- the gas-phase abstraction Sc(Me-amd)Cp2 + CH3 → Sc(CH3NC(CH3)NCH2)Cp2 + CH4, Me-amd: N,N'-dimethylacetamidinate: transition-state theory with Eckart tunneling on PW6B95-D3(BJ)//ωB97X-D3(BJ) (remark: not checked against measurements) log10 of the rate constant in cm³ molecule⁻¹ s⁻¹ (100 °C, high-pressure limit) -16.1, log10 of the rate constant in cm³ molecule⁻¹ s⁻¹ (200 °C, high-pressure limit) -15.7, log10 of the rate constant in cm³ molecule⁻¹ s⁻¹ (300 °C, high-pressure limit) -15.4, log10 of the rate constant in cm³ molecule⁻¹ s⁻¹ (400 °C, high-pressure limit) -15.2
- hydroxylated wurtzite ZnO(0001), with 5.6 bridging OH per nm², C atom (bonded to 2 H, C and Zn, and to Zn of the surface) of intact adsorbed ZnEt2, coverage 0.92 per nm²: HSE06 ΔSCF on r2SCAN+rVV10 geometries (remark: not checked against measurements; the slab has an unscreened polarization field; at best metastable, as a reacted form is lower; a bond of the surface opens) core-level C 1s binding-energy shift (relative to C bonded to 2 H, C and Zn in gaseous ZnEt2) -1.76 eV
- Si₀.₅Ge₀.₅(100)-(2×1) with one F per dimer atom, etch step (*Ge)GeF3 + *Ge-F → *Ge + *Ge + GeF4(g) (GeF4 leaving, with a neighbour's F; once the site has reacted with 2 F2), cell area 1.22 nm²: HSE06-D3(BJ)//r2SCAN+rVV10 with a ωB97M-V cluster correction (remark: r2SCAN+rVV10 missed its lab check on barriers; a higher saddle may lie on the way; one random arrangement of the alloy; the saddle covers only a later part of the step; the saddle covers only part of the step) reverse barrier (from the adsorbed products) 0.45 eV
- Ti vacancy in a stack of amorphous Ta2O5 between TiN(001) electrodes with 5.2 more O per nm², at interface 1, in the electrode monolayer next to the oxide, with 5 N–defect and 1 O–defect bonds, 8.6×10¹³ cm⁻²: r2SCAN (remark: one site in one model; not checked against measurements) formation energy at the electrode's Fermi level (against hcp Ti) 4.41 eV
- transfer of one H atom from adsorbed cyclo[C(CH)CCHCHCH] to the surface, giving cyclo[C(CH)CCCHCH]*, on the aluminum-terminated (101̄1) facet of Ni₂Al₃: r2SCAN+rVV10//rev-vdW-DF2 (remark: the same calculation in rev-vdW-DF2 missed its lab check) activation barrier from the adsorbed reactant 1.41 eV
- monoclinic HfO₂, (Nᵢ + Ti_Hf) complex, defect charge of +1: r2SCAN (remark: such values missed their lab check) initial-state O 1s binding-energy shift from the perfect crystal (one atom 1.5 Å from the defect's centre, the lower in value of 2 sorts there) 2.48 eV, initial-state O 1s binding-energy shift from the perfect crystal (one atom 1.5 Å from the defect's centre, the higher in value of 2 sorts there) 2.59 eV, initial-state O 1s binding-energy shift from the perfect crystal (one atom 2.2 Å from the defect's centre) 0.23 eV, initial-state O 1s binding-energy shift from the perfect crystal (one atom 2.3 Å from the defect's centre) 0.33 eV, initial-state O 1s binding-energy shift from the perfect crystal (one atom 2.4 Å from the defect's centre) 0.23 eV, initial-state O 1s binding-energy shift from the perfect crystal (one atom 2.8 Å from the defect's centre) 0.35 eV
- bare rutile TiO2(110), F atom (in F4Mo; bonded to Mo; F-Mo 1.91 Å) of reacted MoF6 (split into F4MoO (with O from the slab, on O and Ti) and 2 × F (on Ti)), coverage 0.87 per nm²: HSE06 ΔSCF on r2SCAN+rVV10 geometries (remark: not checked against measurements; other products may be lower) core-level F 1s binding-energy shift (relative to F bonded to Mo in gaseous MoF6) -4.27 eV
- an adlayer of Me-amd on Al/Cu-terminated θ-CuAl2(101), 1.41 nm² cell, Me-amd: N,N'-dimethylacetamidinate: optB88-vdW//rev-vdW-DF2 (remark: not checked against measurements; the surface itself rearranges) mean formation energy per adsorbate (2.1 per nm², against CH4(g), NH3(g) and H2(g)) 2.71 eV, mean formation energy per adsorbate (2.8 per nm², against CH4(g), NH3(g) and H2(g)) 2.75 eV
- amorphous indium-zinc oxide (5:1 In:Zn), O atom (of a hydroxyl; neighbours Zn at 2.09 Å (which has 4 O), In at 2.19 Å (5 O), In at 2.28 Å (5 O); H at 1.016 Å; 1.02 Å from the defect) at interstitial H (charge -1; as a hydroxyl; nearest metals Zn at 2.5 Å, In at 2.7 Å, In at 2.9 Å, In at 2.9 Å and In at 3.1 Å): LAK on r2SCAN geometries (remark: such values missed their lab check; a learned potential made the glass; it may ionize in a larger cell; metals trap two of the electrons, and in HSE06 such forms are almost never as stable as charge +1; includes a lasting rearrangement of the glass) quadrupole coupling C_Q of ¹⁷O -4.26 MHz, field-gradient asymmetry η 0.37
- Zr2Si in I4/mcm, interstitial Si, in an open site, not as a dumbbell, lowest such form found: PBEsol + dilute-defect thermodynamics (remark: not checked against measurements) effective (Arrhenius) formation energy at 300 °C (stoichiometric crystal) 3.89 eV, effective (Arrhenius) formation energy at 300 °C (0.2 at.% excess Si) 2.27 eV, effective (Arrhenius) formation energy at 300 °C (0.2 at.% excess Zr) 5.93 eV
- gaseous CoCp(PMe3), name: (cyclopentadienyl)(trimethylphosphine)cobalt: PBE0-D3(BJ)//ωB97X-D3(BJ) (remark: not checked against measurements; more diffuse functions might bind the anion more; the ion is at best metastable) anion vertical detachment energy 0.09 eV
- single Cl atom adsorbed on Os(0001): transition-state theory on r2SCAN+rVV10 (remark: this method missed its lab check on barriers) rate per path of hopping in the easiest direction (25 °C) 1.5e+09 s⁻¹, rate per path of hopping in the easiest direction (100 °C) 7.2e+09 s⁻¹, rate per path of hopping in the easiest direction (250 °C) 4.3e+10 s⁻¹, rate per path of hopping in the easiest direction (400 °C) 1.2e+11 s⁻¹
- hydroxylated monoclinic ZrO2(001), with 7.5 bridging OH per nm², band of the antisymmetric Si-C stretch of CH3 bonded to Si (mixed with the rock of CH3 bonded to Si; one mode per cell) at the reacting site after the step O-H* + SiMe3(NMe2) → O-SiMe3* + HNMe2, 1.1 nm² cell: PBEsol (remark: such values missed their lab check in r2SCAN+rVV10; the product may have lower forms) harmonic wavenumber 663 cm-1
- am-InGaZnO₄ with a surface OH concentration of 6.9 per nm², surface Ga atom (bonded to 3 O, and to N of the adsorbate; 1.0 Å below the adsorbate-free surface's top heavy atom) beside the adsorbed product of the step O-H* + Ta(NtBu)(NEt2)3 → O-Ta(NtBu)(NEt2)2* + HNEt2, areal coverage of 0.86 per square nanometer: PBEsol ΔSCF on r2SCAN+rVV10 geometries (remark: its lab check passed, but had no case like this; one small patch, and a learned potential made the glass; the surface is metastable, as it has a lower form; its calibration, in a metal, may not carry over; the product may have lower forms) core-level Ga 2p3/2 binding energy (from the vacuum level of the adsorbate-free surface, calibrated to one measured line) 1121.71 eV
- Ru(0001), with a quarter layer of O in hcp hollows (2×2), Cl atom (bonded to S; one of 2 alike) of intact adsorbed SOCl2, coverage 0.99 per nm²: RPBE ΔSCF on r2SCAN+rVV10 geometries (remark: at best metastable, as a reacted form is lower) core-level Cl 2p3/2 binding energy (from the Fermi level, calibrated to one measured line) 198.27 eV
- InAlP₂(P-4m2):Se_P 6.25%, 1.4×10²¹ cm⁻³, ordered alloy supercell, periodic charge-neutral doping, pristine r2SCAN lattice constants, SOC not included: LAK on r2SCAN geometries (remark: the same calculation in HSE06 missed its lab check) theoretical change in the band gap on doping (between the host-like band edges) 0.024 eV
- cubic diamond (C), (Hᵢ + Si_C) complex, overall spin moment 1 μB when the defect charge is 0, 0 μB when it is -1, metastable arrangement when it is 0: HISS (remark: the pair isn't bound at some charges; such values missed their lab check) emission width at 0 K (electron capture at charge 0) 0.43 eV, emission width at 0 K (hole capture at charge -1) 0.47 eV
- In-Ga-Zn oxide (amorphous, 1:2:1 metal atomic ratio), Ga atom (bonded to 4 O; 3.50 Å from the defect) at interstitial H (charge -1; as H on metal; nearest metals Ga at 1.6 Å, Ga at 2.7 Å, Zn at 2.7 Å, Zn at 3.0 Å and Zn at 3.3 Å): r2SCAN (remark: such values missed their lab check; a learned potential made the glass; usually not the lowest form at this charge) quadrupole coupling C_Q of ⁷¹Ga -21.4 MHz, field-gradient asymmetry η 0.83
- Ga₂O₃ in the amorphous phase, O atom (bonded to 3 Ga; 3.71 Å from the defect) at an O vacancy holding two H (charge +2; as one H on metal and a hydroxyl; the missing O was bonded to 3 Ga; nearest metals Ga at 1.9 Å, Ga at 2.3 Å, Ga at 2.5 Å, Ga at 2.7 Å and Ga at 2.9 Å): HSE06 on r2SCAN geometries (remark: such values missed their lab check; a learned potential made the glass; the sign means little, as η is near 1) quadrupole coupling C_Q of ¹⁷O 4.71 MHz
- bare Cu(111), Si atom (bonded to 2 H and 2 C, and to 2 Cu of the surface) of intact adsorbed SiH2Me2, coverage 1.14 per nm²: PBEsol ΔSCF on r2SCAN+rVV10 geometries (remark: not checked against measurements) core-level Si 2p3/2 binding-energy shift (relative to Si bonded to 2 H and 2 C in gaseous SiH2Me2, after adding the adsorbate-free surface's work function) -1.11 eV
- a-La₂O₃/a-HfO₂ interface with a nearby oxygen vacancy, 0.5 Å into the amorphous HfO2 from interface 1, total charge +1, reaction: H in the O vacancy → the vacancy + H on a nearby anion: r2SCAN (remark: one path at one site in one model; not checked against measurements) forward barrier 2.74 eV
- abstraction reaction GeH₄ + NH₂ → GeH₃ + NH₃ in the gas phase: CCSD(T)//ωB97X-D3(BJ) (remark: the same calculation in ωB97M-V missed its lab check on activation energies; its basis overbinds saddles with such heavy atoms, so the barrier is probably too low) activation enthalpy at 298 K (from separated reactants, doublet path) 14.4 kJ/mol
- O vacancy in the interfacial region of orthorhombic HfO₂(100) on amorphous Al₂O₃, 4.6 Å deep on the o-HfO₂ side of interface 2, site bound to 3 Hf: HSE06 (remark: one site in one model; this method missed its lab check) isotropic Hf-177 hyperfine coupling of the atom with the most spin (charge state +1) 196.8 MHz
- Ge-H oxidation of Ge(GeH₃)(OH)₂-H (Ge cluster model) by H₂O₂(aq), multistep oxidation in 1 M etchant with 3 extra explicit solvent waters: LC-ωPBE-D3(BJ)/SMD//B3LYP-D4 (remark: this method missed its lab check; in ωB97M-V/SMD it lies below a neighboring minimum, so is no barrier from that side) Gibbs energy of the first transition state relative to the separated reactants (Ge-O forms and 2 H transfers, 25 °C) 88.8 kJ/mol
- BN in F-43m, Ti on B's site, charge -1, spin 1, about Td symmetry, nucleus: B with 4 N at 1.49 to 1.59 Å, 2.61 Å from the atom with the most spin, mean of 12 alike: HSE06 (remark: in a test radical the isotropic part was over 25% off the all-electron value) principal ¹¹B hyperfine value (smallest in size) 5.76 MHz, principal ¹¹B hyperfine value (middle in size) 6.08 MHz, principal ¹¹B hyperfine value (largest in size) 9.20 MHz, core-polarization part of the isotropic ¹¹B hyperfine coupling -0.28 MHz
- P at the coincidence interface of Rh(111) with O-terminated α-quartz SiO2(0001), one solute atom per 0.81 nm², matched at 13:4 surface cells, rotated by 13.9°, SiO2 strained by -1.5% and -1.5%: r2SCAN (remark: this method missed its lab check; an idealized interface, with no sites tried inside the SiO2; a lower, rearranged form isn't counted; may depend strongly on the coverage; the host has moments that may be an artifact; the fracture surfaces are metastable; the bare oxygen-rich face may have a lower form) Rice-Wang change in the work of separation per solute atom (negative if embrittling) (solute on the Rh fracture surface) -0.63 eV, change in the work of separation per area (solute on the Rh fracture surface) -0.12 J/m²
- reaction Al(C2H5)(Cp)* → Al(C2H5)* + (Cp)* on Al/Sc-terminated Al3Sc(111): rev-vdW-DF2 Al-C distance in the transition state (breaking bond) 2.34 Å, magnitude of the transition state's imaginary frequency (rigid slab) 14 cm-1, net Bader charge on the adsorbate in the transition state -0.19 e, zero-point correction to the forward barrier 0.00 eV
- Rh in Fm-3m, dissolved Ca: r2SCAN (remark: this method missed its lab check on differences between solutes) equilibrium activation energy of diffusion by vacancies, from its most stable site 3.17 eV
- tetragonal HfSiO₄ in I4₁/amd, #141, Mnᵢ center: DD-RSH-CAM (remark: a lower state may be missing; this method missed its lab check on levels) zero phonon line (hole capture at charge +1) 6.13 eV, relaxation energy (hole capture at charge +1) 1.02 eV, mean phonon energy (hole capture at charge +1) 76 meV, lower bound on the Huang Rhys factor (hole capture at charge +1) 13.5, classical barrier to nonradiative capture (hole capture at charge +1) 6.39 eV, emission peak if radiative (hole capture at charge +1) 5.11 eV
- an α-In2Se3-type monolayer of AlGaS2Se (S-Al-Se-Ga-S from the bottom), the polar form is the one with its fourfold metal below, uniform polarization reversal at fixed lattice: HSE06 on r2SCAN+rVV10 geometries (remark: not checked against measurements; not at this method's own saddle) switching barrier (from the polar form) 6.64 meV per 5-atom cell
- reaction Co(Me-amd)2* → Co(CH3NC(CH2)NCH3)(Me-amd)* + H* on Si-terminated CoSi2(111) precovered with 16.1 Si per nm², 1.49 nm² cell, Me-amd: N,N'-dimethylacetamidinate: harmonic transition-state theory on rev-vdW-DF2 (remark: this method missed its lab check on clean surfaces' barriers; may be too fast, as any rise to the separated fragments isn't counted) log10 of the forward rate constant in s⁻¹ (200 °C) -1.3, log10 of the forward rate constant in s⁻¹ (300 °C) 1.0, log10 of the forward rate constant in s⁻¹ (400 °C) 2.7, log10 of the reaction probability per collision from the gas (300 °C) 0.0
- clean GaN(101̄0) surface, reaction Zn(C2H5)2(g) → ZnC2H5* + C2H5* (dissociative adsorption; ZnC2H5 goes to the N atom and C2H5 to the Ga atom) at two top atoms that face each other across a trough (bare Ga and bare N), surface supercell of 1.32 nm²: r2SCAN+rVV10 zero-point correction to the reaction energy (from the separated reactants to the product) 0.02 eV